Computed values

| formula | space group | system | theory | remark | result |
|---|---|---|---|---|---|
| B$_{2}$SSe | No. 11 | - | HSE | - | ΔH$_{f}$ -0.34 eV/atom |
| (010) Ba$_{6}$OS$_{15}$Ti$_{5}$ surface | No. 20 | - | r²SCAN | - | γ$_{surf}$ 0.45 J/m^2 |
| (100) BaHfNaO$_{6}$Sb surface | No. 11 | - | r²SCAN | - | γ$_{surf}$ 1.44 J/m^2 |
| CuScTi$_{2}$N$_{4}$ (copper scandium titanium nitride) | No. 164 | (01$\bar{1}$2) slab | r²SCAN | - | ionisation energy 4.42 eV |
| GeO$_{3}$Tl$_{2}$ | No. 2 | - | HSEsol | - | ΔH$_{f}$ -1.23 eV/atom |
| KBiO$_{3}$ (potassium bismuthate) | No. 163 | - | the study of doping limits (r2SCAN, against HSE06's band edges) | - | n-type Fermi-level pinning position below the conduction band edge -1.41 eV; E$_{pin}$(p-type) − E$_{VBM}$ 2.10 eV |
| HgZn$_{2}$Se$_{3}$ (mercury zinc selenide) | No. 9 | As incorporated on the Se sublattice (AsSe) | r2SCAN+rVV10, against HSE06's band edges | - | depth of the defect's deepest level from the nearer band edge 0.37 eV; position of the defect's donor level below E$_{CBM}$ 1.26 eV; defect acceptor level above the valence band edge 0.37 eV |
| Re4CN | P-6m2 | (0001) surface | GGA-PBEsol | - | γ$_{surf}$ 1.64 J/m^2 |
| MgSnAs2 | P-4m2 | - | HSE06+D3 | - | cell volume per atom 26.3 Å³/atom |
| alpha-NaFeO2-type HfN$_{2}$Sr | - | - | r²SCAN | - | ρ$_{calc}$ 8.56 g/cm³; E$_{coh}$ 6.03 eV/atom |
| LiCd$_{2}$InS$_{4}$ (lithium cadmium indium sulfide) | No. 10 | (001) slab | r2SCAN+rVV10 | - | ionization potential (semilocal DFT) 6.93 eV; electron affinity (semilocal DFT) 5.13 eV |
| cubic perovskite rubidium niobate | - | - | r2SCAN+rVV10 | - | calculated bandgap 1.87 eV |
| AcCuSTe | No. 14 | - | r2SCAN+rVV10 | - | rigidity modulus 35 GPa; tensile modulus 89 GPa |
| YMg7 | P-43m | - | r²SCAN | - | ρ$_{calc}$ 2.22 g/cm³; E$_{coh}$ 2.01 eV/atom; electronic DOS g(E$_{F}$) 0.656 per eV per atom |
| Nb$_{3}$Ni$_{2}$Si (niobium nickel silicide) | No. 74 | (211) slab, spin polarization neglected | r²SCAN | - | γ$_{surf}$ 2.52 J/m^2 |
| K$_{7}$Mo$_{3}$O$_{13}$ (potassium molybdenum oxide) | No. 2 | - | r2SCAN+U | - | ρ$_{calc}$ 2.94 g/cm³; signed distance to the hull of all other phases (positive above) 45 meV/atom |
| Ir8As8Te3Se5 | R3 | - | r2SCAN+rVV10 | - | rigidity modulus 107 GPa; tensile modulus 265 GPa |
| Mn$_{7}$C$_{3}$ (manganese carbide) | No. 62 | (101) slab | r²SCAN | - | molecular NH$_{3}$ adsorption energy (DFT, r2SCAN) -1.10 eV |
| CsRb3Y4Ti6O20 | P1 | - | r²SCAN | - | ΔH$_{f}$ -3.28 eV/atom |
| Na-Mg-Sn compound Na$_{2}$MgSn | No. 194 | - | r²SCAN | - | calculated minimum direct band gap 0.50 eV; calculated band gap with SOC 0.00 eV |
| FMgO$_{4}$Tc | No. 15 | - | r2SCAN+rVV10 | - | magnetic moment 0.00 μB per atom |
| K$_{2}$Ni$_{2}$Ti$_{2}$O$_{7}$ (potassium nickel titanium oxide) | No. 162 | - | r2SCAN+U | - | calculated bandgap 3.61 eV |
| Co2Ni5 | C2/c | (201) surface | r²SCAN | on (201), nearest to Co | kinetic barrier to dissociation of surface-bound H$_{2}$O with the r2SCAN meta-GGA 0.98 eV; r2SCAN E$_{act}$ for surface dissociation of H$_{2}$O (gas-phase initial state) 0.48 eV; E$_{TS}$(H$_{2}$O dissociation, r²SCAN) 0.48 eV |
| CuCd$_{2}$AlTe$_{4}$ (copper cadmium aluminum telluride) | No. 121 | - | a fit to the RPA's screening (on r2SCAN's bands) | - | screening wave vector 1.15 Å⁻¹ |
| Ag$_{2}$As$_{7}$In$_{8}$Te$_{3}$ | No. 8 | - | r²SCAN | - | ΔH$_{f}$ -0.33 eV/atom |
| Hf-Ga-Al compound HfGa$_{2}$Al | No. 119 | - | r²SCAN | - | ΔH$_{f}$ -0.45 eV/atom |
| LaBiGeO6 | P312 | - | r²SCAN | - | magnetic moment 0.00 μB per atom |
| LiBC (lithium borocarbide) | No. 194 | - | HSE | - | calculated bandgap 1.62 eV |
| Mg$_{4}$Ti$_{15}$ReN$_{20}$ (magnesium titanium rhenium nitride) | No. 83 | - | r²SCAN | - | magnetic moment 0.00 μB per atom |
| Ta-Bi compound Ta$_{2}$Bi | No. 129 | - | r²SCAN | - | ΔH$_{f}$ 0.02 eV/atom |
| Hf2Zr2TiC4N | C2/m | - | r²SCAN | - | ΔH$_{f}$ -1.21 eV/atom |
| Cs$_{2}$CuVTe$_{4}$ (cesium copper vanadium telluride) | No. 70 | - | r2SCAN+rVV10 | - | ΔH$_{f}$ -0.77 eV/atom |